First-principles data

DFT-PBEsol predicts that LiZnPSe₄ [I4̄] (fixed LiZnPS₄ cell) has a directionally averaged hole effective mass (harmonic mean) of 0.510 m₀.
PBE+U predicts that CdMn₂ZnTe₄ [Cm] has a directionally averaged hole effective mass (harmonic mean) of 0.212 m₀ and a maximum spin magnetic moment on a single atom of 4.553 μB.
When SiC (alpha, wurtzite, P63mc) is measured, the hole mass is 1 m_e (300 K). DFT (LDA) predicts that 15R-SiC has a directionally averaged hole effective mass (harmonic mean) of 0.638 m₀.
r2SCAN+rVV10 gives SnGeSeTe [Pmc2₁] ((100) biaxial strain, ε = +2%) a directionally averaged hole effective mass (harmonic mean) of 0.339 m₀, a strain energy per atom of 2.535 meV/atom and a mean in-plane stress (negative in compression) of 0.769 GPa.
DFT-PBEsol predicts that Ca₂HfSnO₆ [Fm3̄m] (remark: doubtful) has a directionally averaged hole effective mass (harmonic mean) of 1.174 m₀.
DFT-PBEsol gives Cs3BrI2 [C2/m] (at 1.5 GPa) (remark: doubtful) a directionally averaged hole effective mass (harmonic mean) of 0.932 m₀.
DFT-PBEsol predicts that TiSn₂Si₃O₁₂ [P2] ((100) biaxial strain, ε = +1%) (remark: doubtful) has a directionally averaged hole effective mass (harmonic mean) of 5.916 m₀.
PBE+D3(BJ) predicts that In₄Ga₄SSe₇ [P3m1] ((0001) biaxial strain, ε = +1.5%) (remark: doubtful: the gap is so narrow that the bands may be inverted) has a directionally averaged hole effective mass (harmonic mean) of 0.126 m₀.